MoTi$_{2}$B$_{6}$ in P6/mmm by GGA-PBEsol → resistivity ρ at 300 K 11.6 μΩ·cm
MoPd5 in P-62m by r²SCAN → resistivity ρ at 300 K 46.7 μΩ·cm
AlMgSr in P4/nmm by r²SCAN → resistivity ρ at 300 K 20.9 μΩ·cm
Cu$_{3}$Sc$_{4}$ in R$\bar{3}$m by r²SCAN → resistivity ρ at 300 K 55.1 μΩ·cm
ZrNiGe2 in P4/nmm by r²SCAN → resistivity ρ at 300 K 28.5 μΩ·cm
Ga$_{2}$PtPdCa in I$\bar{4}$m2, on the lattice of CaPdCuGa2 by GGA-PBEsol → resistivity ρ at 300 K 22.1 μΩ·cm
W$_{2}$VTi in Cmmm by GGA-PBEsol → resistivity ρ at 300 K 16.1 μΩ·cm
TaPt3 in Pm-3m by GGA-PBEsol → resistivity ρ at 300 K 59.3 μΩ·cm
Ir2PdSi2 in P4/mbm by GGA-PBEsol → resistivity ρ at 300 K 21.1 μΩ·cm
LiPd$_{2}$Pt in P4/mmm by GGA-PBEsol → resistivity ρ at 300 K 10.6 μΩ·cm
AlCuZnHf in F$\bar{4}$3m by GGA-PBEsol → resistivity ρ at 300 K 21.3 μΩ·cm
V2AgCu in P4mm by GGA-PBEsol → resistivity ρ at 300 K 55.5 μΩ·cm
W3VC4 in Pmm2 by GGA-PBEsol → resistivity ρ at 300 K 22.4 μΩ·cm
CaAuAl in P-62m, on the lattice of CaCuAl by GGA-PBEsol → resistivity ρ at 300 K 18.5 μΩ·cm
Au$_{2}$Be in I4/mmm by GGA-PBEsol → resistivity ρ at 300 K 7.1 μΩ·cm
SnZrScN in P$\bar{6}$m2, on the lattice of ScTiSnN by GGA-PBEsol → resistivity ρ at 300 K 16.5 μΩ·cm
Mo$_{5}$Ta$_{3}$ in Fmmm by GGA-PBEsol → resistivity ρ at 300 K 5.1 μΩ·cm
Ir$_{2}$CaSiP in I4mm, on the lattice of CaCo2SiP by GGA-PBEsol → resistivity ρ at 300 K 13.7 μΩ·cm
ordered ScTe$_{0.5}$S$_{0.5}$ in P6$_{3}$/mmc, on the lattice of Y2TeS by GGA-PBEsol (remark: doubtful) → resistivity ρ at 300 K 59.8 μΩ·cm
CoMgB in P4/nmm by r²SCAN → resistivity ρ at 300 K 14.3 μΩ·cm
Ga$_{6}$HfMg in P4/mmm by r²SCAN → resistivity ρ at 300 K 19.6 μΩ·cm
Sc$_{6}$Y$_{2}$C in Fm$\bar{3}$m by GGA-PBEsol → resistivity ρ at 300 K 94.5 μΩ·cm
AlV$_{2}$ in Fmmm by r²SCAN → resistivity ρ at 300 K 27.8 μΩ·cm
Al$_{3}$Rh in Pm$\bar{3}$n by r²SCAN → resistivity ρ at 300 K 21.0 μΩ·cm